compound & symmetry & system & functional & result \\
\hline
Ga$_3$Rh$_2$Ru & No. 123 & - & DFT-PBEsol & E$_{form}$ -0.6 eV/atom \\
GeBrI & No. 12 & - & r²SCAN+rVV10+SOC & calculated bandgap energy 2.2 eV \\
Sc$_3$S$_4$ & No. 139 & under biaxial strain of +1.6% in the (100) plane & DFT-r2SCAN & electrical resistivity at 300 K 31 μΩ·cm \\
Ba$_4$TeSeH$_4$ & No. 65 & - & DFT-PBEsol & static dielectric constant κ 14 \\
BiK$_2$F$_6$ & No. 164 & - & AM05 & E$_{form}$ -2.4 eV/atom \\
Sc$_3$Si & No. 221 & - & TPSS & average DOS within approximately ±0.2 eV of the Fermi level 1.606 states/eV per atom; ⟨v$_F$⟩ 2.261 10⁵ m/s \\
Mg3BeS2Se2 & R3m & - & r²SCAN+D3(BJ) & calculated bandgap energy 3.3 eV \\
AlB$_2$N$_3$ & No. 8 & - & AK13 & calculated E$_g$^dir 4.176 eV \\